DFT-PBE gives NbTiSiGe (space group Pmmm, No. 47) (at 5 GPa) a distance from titanium to the furthest atom in its first coordination sphere of 2.952 Å and a relative volume change of -3.416 %.
DFT-PBE predicts that TiW$_{4}$ (space group C2/m, No. 12) (-1.5% uniaxial strain along [010]) has a distance from titanium to the furthest atom in its first coordination sphere of 2.791 Å and an average transverse strain of 0.493 %.